First-principles data

formula & theory & remark & thermochemical threshold energy at 0 K [eV] \\
\hline
gas-phase electron-impact dissociative ionization e + RuO(OH)2 → Ru(OH)2⁺ + O + 2e & CCSD(T)//ωB97X-D3(BJ) & not checked against measurements; some of this molecule's thresholds have a large triples correction; a ground state's spin is unsure & 13.45 \\
the gas-phase dissociative electron attachment e⁻ + RuF2(NH2) → RuF(NH2) + F⁻ & r²SCAN-D4//ωB97X-D3(BJ) & not checked against measurements; a ground state's spin is unsure & 0.84 \\
dissociative electron capture by gaseous Sb(SH)2 to form the Sb(SH)⁻ anion and neutral SH & PBE0-D3(BJ)//ωB97X-D3(BJ) & not checked against measurements & 1.09 \\
the gas-phase dissociative electron attachment e⁻ + IrO(OH) → Ir(OH)⁻ + O & CCSD(T)//ωB97X-D3(BJ) & not checked against measurements; some of this molecule's thresholds have a large triples correction; a ground state's spin is unsure & 4.68 \\
electron-impact dissociative attachment of FeOF2 gas forming FeF2 and O⁻ & B2GP-PLYP-D3(BJ)//ωB97X-D3(BJ) & not checked against measurements; the double hybrid and the other functionals disagree; spin-contaminated; an electronic state is unsure & -0.50 \\
the gas-phase ion-pair formation e⁻ + SnMe3(NMe2) → SnMe3⁺ + NMe2⁻ + e⁻ & PBE0-D3(BJ)//ωB97X-D3(BJ) & not checked against measurements & 8.46 \\
gas-phase dissociative ionization e⁻ + TiCl3(NHtBu) → TiCl3 + NHtBu⁺ (rearranged) + 2 e⁻ & B2GP-PLYP-D3(BJ)//ωB97X-D3(BJ) & not checked against measurements & 8.53 \\
the gas-phase dissociative ionization e⁻ + Ge(O)Me → GeO⁺ + CH3 + 2 e⁻ & r²SCAN-D4//ωB97X-D3(BJ) & not checked against measurements & 11.50 \\